PBEsol+U+D3(BJ) run on Bi2RuVO6 (P4/mmm) (remark: doubtful) finished: magnetic moment = 0.07 μB per atom
PBE+U run on InMn7O12 (C2/m) finished: magnetic moment = 1.40 μB per atom